Simulation summary

Within LC-ωPBE-D3(BJ)/SMD//B3LYP-D4 with no outer waters, the aqueous conversion of [InCl2(OH)(H2O)3] (octahedral, singlet) to [InCl2(OH)(H2O)] (tetrahedral, singlet) (water in the balanced reaction taken as liquid) (remark: not checked against measurements) is found to have a standard free energy change ΔG° at 25 °C of -3.1 kJ mol⁻¹.

wurtzite GaN with 8.33% Zn and 8.33% Si on the cation sublattice (single-domain (0001) epitaxial film, -2% biaxial strain, alloy modeled by one Ga40Zn4Si4N48 SQS) was studied in r2SCAN+rVV10 (remark: this method missed its lab check), where its effective d33 of a film clamped by its substrate, along the film normal equals 1.19 pm/V.

Within r2SCAN, a stack of amorphous HfO2 between W(110) electrodes with 6.2 more O per nm² (interface 2) (remark: one small model of the interface) is found to have an area-normalized count of W–Hf bonds linking electrode and oxide of 0.9 per nm², a mean W-Hf bond length across the electrode/oxide interface of 3.38 Å, an area-normalized count of W–O bonds linking electrode and oxide of 29.9 per nm² and a mean W-O bond length across the electrode/oxide interface of 2.15 Å.

the reaction CH2CHCCH* → CHCHCCH* + H* on Si-terminated hexagonal MoSi2(10-11) was studied in harmonic transition-state theory on r2SCAN+rVV10//rev-vdW-DF2 (remark: the same calculation in rev-vdW-DF2 missed its lab check on barriers; a much lower path may exist), where its log10 of the forward rate coefficient in s⁻¹ at 200 °C equals 1.9, its log10 of the forward rate coefficient in s⁻¹ at 300 °C equals 3.9, its log10 of the forward rate coefficient in s⁻¹ at 400 °C equals 5.2, its log10 of the site-normalized backward rate constant in s⁻¹ at unit coverages, 300 °C equals 3.3 and its log10 of the reactive uptake coefficient per gas-surface collision at T = 300 °C equals 0.0.

The reaction Si-CH3 + H2O → Si-OH + CH4 of one molecule with one Si-CH3 bond in organosilica glass (SiCOH) with Si:CH3 = 3:2 (model composition Si27C18O45H54) (site selected as typical, Si–C distance 1.84 Å, first shell of 3 O and 1 C for the attacked Si, 3 H and 1 Si for the leaving C, Si–C–neighbor angles 110°, 111°, 111°) was studied in PBE0-D3(BJ) on r2SCAN+rVV10 geometries (remark: not checked against measurements; the glass is a bond-switching model), where its energy of the unreacted molecule adjacent to the bond vs. the isolated molecule and guest-free glass equals -0.36 eV.

the gas-phase dissociation RhCp(CO)(OH2) → RhCp(CO) + H2O was studied in r2SCAN-D4//ωB97X-D3(BJ) (remark: not checked against measurements; a ground state's spin is unsure), where its bond strength (BDE, 0 K) equals 0.83 eV.

Within optB86b-vdW on r2SCAN geometries, an indium substitutional on aluminum in tetragonal titanium trialuminide [I4/mmm] (most stable of the symmetry-inequivalent sites) (remark: not checked against measurements) is found to have an E_sol(In), μ_In = E_bulk(In), μ_Al = E_bulk(Al) of 0.76 eV.

Within r2SCAN, a Zn atom (bonded to 5 O at 1.93 to 2.16 Å) in amorphous mixed oxide of indium, gallium and zinc in the atomic proportions 1:3:2 (quenched, defect-free, sample ID 2) (remark: such values missed their lab check; a learned potential made the glass) is found to have a ⁶⁷Zn NQCC (C_Q) of 8.7 MHz and an electric-field-gradient (EFG) asymmetry η of 0.49.